amorphous In-Ga-Zn oxide (In:Ga:Zn = 2:3:1), Zn atom (bonded to 4 O at 1.91 to 2.11 Å), defect-free, quenched sample 2 / HSE06 on r2SCAN geometries (remark: such values missed their lab check; a learned potential made the glass) / quadrupole coupling C_Q of ⁶⁷Zn: 15.7 MHz